## hexagonal BBaPt₄ (P6/mmm)
r2SCAN results
formation energy: -0.65 eV per atom

## tetragonal CuFe₂Pt (I4/mmm)
r2SCAN results
formation energy: -0.14 eV per atom

## orthorhombic Ag₄Au₃Ge (Immm)
r2SCAN results
formation energy: 0.05 eV per atom

## orthorhombic Cu₂NiYZn (Imm2)
r2SCAN results
formation energy: -0.23 eV per atom